DFT results

In6NP4As [P3m1], under 2 GPa by PBEsol+D3(BJ) => calculated band gap 0.00 eV
Sr4ZnCdBi4 [Cm], +1.2% (001) biaxial strain by r2SCAN meta-GGA => lattice constant a 18.27 Å, lattice constant b 4.888 Å, lattice constant c 7.885 Å, density 6.436 g/cm³, mean distance to the nearest neighbour 3.110 Å, shortest distance from Cd to its first shell of neighbours 2.956 Å
Hf2TiSb [P4/mmm] by DFT (PBEsol) => Drude plasma energy (in the basal plane) 3.070 eV, Drude plasma energy (along c) 4.126 eV, resistivity times mean free path, ρλ (mean over directions) 12.11 10⁻¹⁶ Ω m², resistivity times mean free path, ρλ (in the basal plane) 13.51 10⁻¹⁶ Ω m², resistivity times mean free path, ρλ (along c) 10.04 10⁻¹⁶ Ω m², Poisson's ratio (Hill average) 0.298
Cu3Si [P63/mmc] by DFT (PBEsol) => density of states within about 0.2 eV of the Fermi level 0.262 states/eV per atom, energy relative to the I4/mmm structure -11.20 meV/atom